{"compound": "monoclinic InWO4F", "space_group": "C2/m", "system": "neutral missing tungsten atom, relative to the pure elements, supercell of 42 atoms", "method": "PBEsol", "remark": "doubtful: this method may have relaxed the cell to another structure than the given one", "E_form [eV]": 17.57}
{"compound": "tetragonal Nb2Mo", "space_group": "I4/mmm", "method": "LDA", "remark": "doubtful: it includes the strain energy of another functional's geometry", "formation energy [eV atom⁻¹]": -0.08}
{"compound": "Ag2Bi2O2SSe", "space_group": "P4mm", "system": "P substituting for S, 1 in 4", "method": "r²SCAN+D3(BJ)-ATM", "largest atomic spin magnetic moment [Bohr magnetons]": 0.279}
{"compound": "Ti2VCN2", "space_group": "I4mm", "system": "P substituting for C, 1 in 5", "method": "r²SCAN+rVV10", "DOS near E_F (about ±0.4 eV) [states/eV per atom]": 0.495}
{"compound": "hexagonal Zr3IrGa5", "space_group": "P-62m", "system": "(10-10)-oriented surface, thickness t = 17.2 Å", "method": "r²SCAN", "γ_surf [J/m2]": 1.50}
{"compound": "rhombohedral Cs4ZnAs2", "space_group": "R-3m", "method": "PBEsol", "C13 [GPa]": 6.05, "C33 [GPa]": 31.28, "C44 [GPa]": 3.90, "Poisson's ratio from the Hill-averaged bulk and shear moduli": 0.302, "aggregate compressional wave velocity V_P [km s⁻¹]": 2.293, "polycrystalline transverse sound velocity [km s⁻¹]": 1.220}
{"compound": "orthorhombic SrS3", "space_group": "Aea2", "system": "(0 1 0)-oriented surface, thickness t = 12.1 Å", "method": "LDA", "ionisation energy [eV]": 5.00}
{"compound": "tetragonal CrPt5", "space_group": "P4/mmm", "system": "(1 0 1)-oriented surface, thickness t = 10.6 Å", "method": "PBEsol", "remark": "doubtful", "γ_surf [J/m2]": 2.25}
{"compound": "cubic Nb4Co3IrPb4", "space_group": "P-43m", "method": "PBEsol", "polycrystalline transverse sound velocity [km s⁻¹]": 2.297, "elastic-constant Debye temperature T_D [K]": 289.8}
{"compound": "hexagonal Ni7B3", "space_group": "P63mc", "system": "neutral carbon interstitial, supercell of 40 atoms, under nickel-rich conditions", "method": "optPBE-vdW", "remark": "doubtful: it includes the strain energy of another functional's geometry", "E_form [eV]": 2.79}
{"compound": "NbAlC", "space_group": "P4/nmm", "system": "(110) surface, 6.6 Å film", "method": "PBEsol", "γ_surf [J/m2]": 1.39}
{"compound": "monoclinic GaAlS2Se", "space_group": "Cm", "system": "(0 1 0)-oriented surface, thickness t = 11.2 Å", "method": "HISS", "remark": "doubtful: it includes the strain energy of another functional's geometry", "γ_surf [J/m2]": 0.39}
{"compound": "rhombohedral Ba2MgAu", "space_group": "R3m", "system": "(11-20)-oriented surface, thickness t = 19.0 Å", "method": "SCAN+rVV10", "work function Φ [eV]": 2.75}
{"compound": "beta-MoSi2", "space_group": "P6222", "method": "HSE03", "theoretical band gap [eV]": 0.41}
{"compound": "Al5NP3As", "space_group": "Imm2", "system": "(010) surface, 3.8 Å film", "method": "PBEsol", "γ_surf [J/m2]": 0.78}
{"compound": "Ti3Zn2Ga", "space_group": "Cmmm", "system": "(100) surface, 7.9 Å film", "method": "HSE12s+SOC", "DOS near E_F (about ±0.2 eV) [states/eV per atom]": 0.815}